At the DFT-LDA level, CsKAg2ZrS4 in P2 (remark: doubtful: it includes the strain energy of another functional's geometry) shows a ΔE_mix vs. C222 K2Ag2ZrS4 and C222 Cs2Ag2ZrS4 of 5.129 meV atom⁻¹.